Calculated properties

DFT-HSE06 run on HfO2 (Pca21), Ti on Hf's site next to Zr on Hf's site, charge -2, spin 1, about C1 symmetry, nucleus: Hf with 7 O at 2.06 to 2.28 Å, 3.51 Å from the atom with the most spin (remark: the electron may be partly the host's own) finished: N↑ − N↓ in the atom's Voronoi cell = 0.003 electrons, Nd↑ − Nd↓ in the atom's PAW sphere = 0.002 electrons